When w-Al₀.₈₃Sc₀.₁₇N:Gd with Gd at 8.33% of cation sites (zero pressure, one Al₃₆Sc₈Gd₄N₄₈ SQS) is calculated with r²SCAN, the ε11^S (static, ⊥ c) is 9.43 and the εzz (static, z ∥ c) at constant strain is 12.22.

When wurtzite AlN co-doped with Ca (8.33% of cation sites) and Ti (8.33% of cation sites) ((0001) film, -3% biaxial strain, one Al₄₀Ca₄Ti₄N₄₈ SQS) is calculated with LDA (remark: not checked against measurements), the ε11^S (static, ⊥ c) is 9.09 and the εzz (static, z ∥ c) at constant strain is 11.29.

We ran LDA on w-AlN:Yb with Yb at 8.33% of cation sites (zero pressure, one Al₄₄Yb₄N₄₈ SQS) and found that its ε11^S (static, ⊥ c) is 8.54 and its εzz (static, z ∥ c) at constant strain is 10.41.

We ran r²SCAN on wurtzite AlN with B on 25% of the cation sites, with the dopants filling adjacent basal planes in turn (stress-free, Al36B12N48 cell) and found that its ε11^S (static, ⊥ c) is 8.00 and its εzz (static, z ∥ c) at constant strain is 8.96.

We ran r²SCAN+rVV10 on wurtzite ZnO with Hf on 2.08% of the cation sites and compensating vacancies on 2.08% of the cation sites (stress-free, one quasi-random Zn46HfO48 cell) (remark: not checked against measurements) and found that its ε11^S (static, ⊥ c) is 8.85 and its εzz (static, z ∥ c) at constant strain is 10.40.

We ran HSE on w-Zn₀.₆₇Mg₀.₃₃O with 8.33% Al and 4.17% compensating vacancies on the cation sublattice (zero pressure, one Zn₂₆Mg₁₆Al₄O₄₈ SQS) (remark: not checked against measurements) and found that its ε11^S (static, ⊥ c) is 7.03 and its εzz (static, z ∥ c) at constant strain is 8.49.

When w-Ga₀.₇₅Sc₀.₂₅N:Gd with Gd at 8.33% of cation sites (zero pressure, one Ga₃₂Sc₁₂Gd₄N₄₈ SQS) is calculated with r²SCAN+rVV10 (remark: not checked against measurements), the ε11^S (static, ⊥ c) is 11.03 and the εzz (static, z ∥ c) at constant strain is 14.01.

We ran LDA on w-AlN:Ga with Ga at 16.7% of cation sites (zero pressure, one Al₄₀Ga₈N₄₈ SQS) and found that its ε11^S (static, ⊥ c) is 8.32 and its εzz (static, z ∥ c) at constant strain is 9.66.